Simulation summary

Q: What does DFT-r2SCAN give for the Si self-interstitial (Si(i)) in pseudowollastonite-type SrSiO3?
A: The relaxation volume Ω_rel of an interstitial silicon atom is 8.3 Å³ and the ΔM_tot of the cell on adding one Si atom is 0.00 Bohr magnetons.

Task: estimate the DFT-r2SCAN result for interstitial Si (Si(i)) in orthorhombic Sc2Zn3Ga3 (#47) (remark: with one Zn atom pushed out of its site).
Answer: relaxation volume Ω_rel of an interstitial silicon atom 11.9 Å³